Computed values

Formula	Symmetry	Functional	Result	observed
Hf4TaN4	I4/m	r²SCAN+rVV10	theoretical density 14.14 g cm⁻³; energy relative to the most stable decomposition products 75 meV per atom; cohesive energy per atom 7.74 eV/atom; DOS at the Fermi level 0.27 per eV per atom	-
Nb<sub>2</sub>S	P4/nmm	r2SCAN meta-GGA	theoretical density 6.83 g cm⁻³; energy relative to the most stable decomposition products 28 meV per atom; cohesive energy per atom 6.04 eV/atom; DOS at the Fermi level 0.70 per eV per atom	-
W<sub>3</sub>Si<sub>4</sub>	I4/mmm	revTPSS	theoretical density 11.58 g cm⁻³; DOS at the Fermi level 0.15 per eV per atom	-
Y5P4Se	Immm	r2SCAN meta-GGA	theoretical density 4.66 g cm⁻³; energy relative to the most stable decomposition products 4 meV per atom; cohesive energy per atom 5.65 eV/atom; DOS at the Fermi level 0.18 per eV per atom	-
TiWB<sub>2</sub>	Pmc2<sub>1</sub>	r2SCAN meta-GGA	theoretical density 10.26 g cm⁻³; energy relative to the most stable decomposition products 18 meV per atom; cohesive energy per atom 7.07 eV/atom; DOS at the Fermi level 0.16 per eV per atom	-
ZrVSi	P4/nmm	r2SCAN meta-GGA	theoretical density 5.78 g cm⁻³; energy relative to the most stable decomposition products -68 meV per atom; cohesive energy per atom 5.82 eV/atom; DOS at the Fermi level 0.43 per eV per atom	-
Sc2ZrN3	I4/mmm	r2SCAN meta-GGA	theoretical density 5.33 g cm⁻³; energy relative to the most stable decomposition products 2 meV per atom; cohesive energy per atom 6.83 eV/atom; DOS at the Fermi level 0.18 per eV per atom	-
TcSi	P2<sub>1</sub>3	r2SCAN meta-GGA	theoretical density 7.84 g cm⁻³; energy relative to the most stable decomposition products -17 meV per atom; cohesive energy per atom 5.99 eV/atom; DOS at the Fermi level 0.68 per eV per atom	density 7.848 g/cm³ (X-ray)